First-principles data

1. orthorhombic Co3Fe (Pmm2, orthorhombic): optB86b-vdW computed energy gap 0.00 eV